formula	space group	system	method	result	expt.
MoAsO4	No. 33	gap: HSE06, wavelength: 589, thickness: 500	r2SCAN+U with independent particles and HSE06's gap	spread of the onset of absorption between polarisations 0.54 eV; absorption coefficient at 589 nm 8.50 per μm; limiting solar efficiency of a film 500 nm thick 24.0 %; electronic permittivity by independent particles 6.36	-
SrCaCrTiO6	No. 7	gap: own, wavelength: 589, thickness: 500	r2SCAN+U with independent particles and r2SCAN+U's gap	spread of the onset of absorption between polarisations 0.20 eV; absorption coefficient at 589 nm 11.67 per μm; limiting solar efficiency of a film 500 nm thick 21.3 %; electronic permittivity by independent particles 6.97	-
monoclinic Y2O3	C2/m	gap: HSE06, wavelength: 420, thickness: 500	r2SCAN with independent particles and HSE06's gap	spread of the onset of absorption between polarisations 0.17 eV; absorption coefficient at 420 nm 0.00 per μm; limiting solar efficiency of a film 500 nm thick 0.0 %; electronic permittivity by independent particles 3.79; Abbe number 46.4	Y2O3 (Ia-3): electronic permittivity 3.7 (square of refractive index)
fergusonite YNbO4	No. 15	gap: HSE06, wavelength: 589, thickness: 500	r2SCAN with independent particles and HSE06's gap	spread of the onset of absorption between polarisations 0.24 eV; absorption coefficient at 589 nm 0.00 per μm; limiting solar efficiency of a film 500 nm thick 0.0 %; electronic permittivity by independent particles 4.38; Abbe number 36.4	-
MgB4O7	P6122	gap: HSE06, wavelength: 150, thickness: 500	r2SCAN+rVV10 with independent particles and HSE06's gap	spread of the onset of absorption between polarisations 0.05 eV; absorption coefficient at 150 nm 0.00 per μm; limiting solar efficiency of a film 500 nm thick 0.0 %; electronic permittivity by independent particles 2.77; Abbe number 115.4	-